Calculations on Pd at the Rh(111)/TiN(111) coincidence interface with Ti-terminated TiN (substituting on the most open Rh site, one solute atom per 1.00 nm², matched at 16:13 surface cells, rotated by 13.9°, TiN strained by -0.4% and -0.4%) with r2SCAN (remark: not checked against measurements; an idealized interface, with no sites tried inside the TiN) yield a segregation energy from a substitutional site in bulk Rh (negative if bound) of -0.13 eV.
With r2SCAN, we obtain for Zr segregated at the Σ3 (112)[1-10] symmetric tilt grain boundary in fcc Rh (substituted for Rh where the boundary is most open, one solute atom per 0.71 nm² of grain boundary) (remark: this method missed its lab check) a segregation energy from a substitutional site in bulk Rh (negative if bound) of -0.36 eV.
Calculations on W at the Rh(111)/TaN(0001) coincidence interface with Ta-terminated WC-type TaN (1 solute per 1.00 nm², 16:13 surface unit cell match, twist angle 13.9°, TaN strain 1.5% and 1.5%) with RPBE (remark: not checked against measurements; an idealized interface, with no sites tried inside the TaN) yield a segregation energy from a substitutional site in bulk Rh (negative if bound) (most stable site) of 0.19 eV.
Calculations on In segregant at the coincidence interface between Rh(111) and β-Si<sub>3</sub>N<sub>4</sub>(0001) (solute in place of Rh, 0.8 Å away from the interface plane, areal density one solute per 1.56 nm², 25:3 cell matching, rotation angle 30°, Si<sub>3</sub>N<sub>4</sub> in-plane strains of 2% and 2%) with r2SCAN (remark: not checked against measurements; an idealized interface, with no sites tried inside the Si3N4) yield a segregation energy from a substitutional site in bulk Rh (negative if bound) of -0.34 eV.